Simulation summary

When tetrakis(tert-butoxo)hafnium adsorbed on a full inhibitor layer of bis(dimethylamino)dimethylsilane (bound by SiMe2(NMe2)2 + H* → SiC4H12N* + C2H7N; 2.1 per nm²) on a-SiO2 with an OH site density of 4.1 sites/nm² (slab cell with a surface area of 1.45 nm²) is calculated with optB88-vdW//r2SCAN+rVV10 (remark: not checked against measurements; crowded by its periodic images; one patch of a glass that a learned potential made; the slab has a lower form), the energy change on adsorption of the intact molecule (negative if bound) is -1.36 eV.